DFT results

Formula, Symmetry, Functional, Remark, Electron effective mass m* [m_0]
CsScCdBr₆, P312, DFT (LDA), doubtful, 1.01
InAlN2, P3m1, DFT-PBEsol, -, 0.14
BaKAuF₆, C2, DFT-PBEsol, doubtful: it relaxed to a cell whose proportions differ from the given one's by over 8%, 3.61
ZnSc₂HfO₆, R3̄, TM, doubtful, 2.29
Cs₂Rb₂OI₂, I4/mmm, DFT-PBEsol, -, 0.33
CuC4N3, Ima2, DFT (LDA), doubtful, 2.25
Al₄PAs₂Sb, I4̄, mTASK, -, 0.28
BaLaO₂Cl, P4mm, DFT-PBEsol, -, 0.53
BaSnPbO₃, Cc, AM05, -, 0.72
BaScCuTe₃, Cmcm, DFT-r2SCAN, -, 0.58
SrCa₂Cd₃Se₆, C2, DFT-r2SCAN, -, 0.18
FrLaO2, P63/mmc, r2SCAN+D3(BJ)-ATM, -, 0.48
BaCa₂S₃, Immm, DFT-PBEsol, -, 0.47
Na₂Mg₂Si₂O₇, P3̄1m, DFT-PBEsol, -, 0.42
Li₂LaBiTe₄, P2/m, HISS+SOC, doubtful, 0.39
Y₄Se₃STe₂, C2, DFT-PBEsol, doubtful, 0.36
BaSrGe, F4̄3m, TASK, -, 0.92
Ba2H2O2ClBr, P3m1, OFR2, -, 0.41
BeGa2SiN4, I-42m, DFT-PBEsol, doubtful, 0.40
Zn2SeTe, Pmc21, DFT-r2SCAN, -, 0.13
K₃AgZn₂Se₄, Cm, DFT-PBEsol, -, 0.20
Na₂GeCl₄, Cmmm, TM, doubtful, 0.69
AgTlGeBr₆, P312, DFT-r2SCAN, -, 1.02
Zn₂SnSiN₄, I4̄, DFT (LDA), -, 0.23